According to ωB97X-D3(BJ), the TS for gas-phase activation of HF by W(CO)<sub>5</sub> via oxidative addition to form WHF(CO)<sub>5</sub> (reaction path with 2S+1 = 1) has a bond-breaking F···H distance of 1.41 Å, a Mayer bond order of the breaking F–H bond of 0.25, a forming W–F bond length of 2.18 Å, a Mayer bond order of the forming W-F bond of 0.46, a forming W–H bond length of 1.76 Å and a Mayer bond order of the forming W-H bond of 0.45.